Calculated properties

Compound	Case	Functional	Remark	Result
Ge-Ge scission by H₂F₃⁻(aq) (Ge model cluster: GeH₂(GeH₃)-GeH₃)	with 3 extra water molecules treated explicitly, 1 mol L⁻¹ etchant, direct pathway involving no adduct	r2SCAN-D4/SMD//B3LYP-D4	this method missed its lab check	Gibbs energy of the reactant complex relative to the separated reactants (25 °C) 28.5 kJ/mol; Gibbs energy of the transition state relative to the separated reactants (Ge-F forms, Ge-Ge breaks and 3 H transfers, 25 °C) 141.4 kJ/mol; Gibbs energy of the product complex relative to the separated reactants (25 °C) 43.3 kJ/mol
CH₃CCC(CH₃)O on Al/Ni-terminated NiAl(110)	-	detailed balance with unit sticking on rev-vdW-DF2	this method missed its lab check on binding energies	log10 of the desorption rate constant in s⁻¹ (200 °C) -8.1; log10 of the desorption rate constant in s⁻¹ (300 °C) -3.3; log10 of the desorption rate constant in s⁻¹ (400 °C) 0.1
bare Ru(0001)	reaction [C3H9OSi]* + Hf(NMe2)4 → NMe2* + [C3H9OSi]Hf(NMe2)3* (Hf(NMe2)4 = tetrakis(dimethylamido)hafnium) at a full inhibitor layer of methoxytrimethylsilane (bound by SiMe3(OMe) → SiC4H11O* + ½ H2; 2.5 per nm²), 1.57 nm² cell	rev-vdW-DF2//r2SCAN+rVV10	not checked against measurements	reaction energy (from the separated reactants to the adsorbed products) 0.49 eV
freestanding anatase-phase (I41/amd) TiO₂ nanosheet with (100) faces and 8 cation layers	2×1 cell, with 4 × (O replaced by 2 F) on each face per 72 Å² cell	one-shot HSE06 on r2SCAN+rVV10 orbitals and geometries	not checked against measurements; these methods wrongly put other TiO2 phases below rutile	energy relative to the bulk rutile (P42/mnm) phase and free HF and H2O at 0 K -248.9 meV per cation; energy of the crystal that it was cut from relative to the bulk rutile (P42/mnm) phase -90.5 meV per cation